Q: What does r2SCAN+rVV10 give for VBSeS3 (P-1)?
A: The E_f is -0.70 eV per atom.

Q: What does r²SCAN give for hexagonal Zn₂TiMoN₄ (P6₃mc)?
A: The E_f is -0.70 eV per atom.

Q: What does r²SCAN give for orthorhombic Eu₃Dy₂Si₃ (Fmm2)?
A: The E_f is -0.63 eV per atom.

Q: What does r2SCAN+U give for tenorite (cupric oxide)?
A: The E_f is -0.80 eV per atom.
In the lab, it shows a formation enthalpy of -156 kJ/mol (monoclinic).

Q: What does r²SCAN give for orthorhombic ZrFeSi (Pnma) (no spin)?
A: The E_f is -0.63 eV per atom.

Q: What does r2SCAN+rVV10 give for PdIn2Se4 (I4/mmm)?
A: The E_f is -0.43 eV per atom.

Q: What does r²SCAN give for Ru4AlSi3 (I4/mmm)?
A: The E_f is -0.73 eV per atom.

Task: estimate the r2SCAN+rVV10 result for orthorhombic Ti₂PN (Pnma).
Answer: E_f -1.56 eV per atom

Q: What does r²SCAN give for monoclinic La₃Y₂Si₅ (C2/m)?
A: The E_f is -0.84 eV per atom.

Task: estimate the r2SCAN+U result for orthorhombic MnFeO₃ (Ibca).
Answer: E_f -1.84 eV per atom

Task: estimate the r2SCAN+U result for triclinic LaCo₂AlO₅ (P1).
Answer: E_f -2.56 eV per atom

Q: What does r²SCAN give for orthorhombic ScZrMn₃Co (Amm2)?
A: The E_f is -0.18 eV per atom.

Q: What does r²SCAN give for monoclinic La₃CrTiN₆ (Cm)?
A: The E_f is -1.42 eV per atom.

Task: estimate the r²SCAN result for Ni3Cu3Te (Amm2).
Answer: E_f -0.01 eV per atom

Task: estimate the r2SCAN+rVV10 result for millerite (nickel(II) sulfide).
Answer: E_f -0.48 eV per atom
Measurements on it find a formation enthalpy of -82 kJ/mol (millerite, 298.15 K).

Q: What does r²SCAN give for monoclinic Ir₃O₅ (C2/c)?
A: The E_f is -0.60 eV per atom.

Task: estimate the r²SCAN result for rhombohedral IrZn₄C₃ (R3̄m).
Answer: E_f 0.86 eV per atom

Q: What does r²SCAN give for tetragonal Co₃Al (P4/mmm)?
A: The E_f is -0.22 eV per atom.

Task: estimate the r2SCAN+rVV10 result for orthorhombic PdGaF₇ (Immm).
Answer: E_f -1.79 eV per atom

Q: What does r²SCAN give for Mn13Si3 (P4mm)?
A: The E_f is -0.15 eV per atom.

Q: What does GGA-PBEsol give for cubic Co₃Zn₃C (Fd3̄m)?
A: The E_f is 0.05 eV per atom.

Task: estimate the r²SCAN result for monoclinic Sc₂Mg₃Co₃ (P2₁/m).
Answer: E_f -0.13 eV per atom

Task: estimate the r²SCAN result for orthorhombic B₂O₃ (boron trioxide) (Fdd2).
Answer: E_f -2.52 eV per atom
Experimentally, B2O3 (phase not stated) has a formation enthalpy of -302 kcal/mol (298 K, crystalline).

Q: What does r²SCAN give for triclinic Cs₄NaPbNS₃ (P1)?
A: The E_f is -0.98 eV per atom.

Q: What does r2SCAN+rVV10 give for monoclinic ZrRu₂O₇ (P2₁/c)?
A: The E_f is -1.85 eV per atom.

Q: What does HSE give for Cu3Rh2Ir6PS16 (I-42m)?
A: The E_f is -0.50 eV per atom.

Q: What does r2SCAN+rVV10 give for cubic NaGaSn (F4̄3m)?
A: The E_f is -0.12 eV per atom.

Task: estimate the r²SCAN result for Na2Mg3Pb2 (Ibam).
Answer: E_f -0.19 eV per atom

Task: estimate the r2SCAN+rVV10 result for triclinic Ag₄P₃ (P1).
Answer: E_f 0.01 eV per atom

Task: estimate the r²SCAN result for orthorhombic Zn₃PtO₅ (Pca2₁).
Answer: E_f -1.20 eV per atom

Q: What does r²SCAN give for monoclinic PdInF₅ (P2₁/c)?
A: The E_f is -2.15 eV per atom.

Q: What does r²SCAN give for orthorhombic Sr₅CoP₄ (Cmcm)?
A: The E_f is -1.08 eV per atom.